{"formula": "HfNbNiSi3", "sg": "Amm2, No. 38", "xc": "r2SCAN", "lowest optical phonon at the zone centre (negative if imaginary) [cm⁻¹]": 125.6}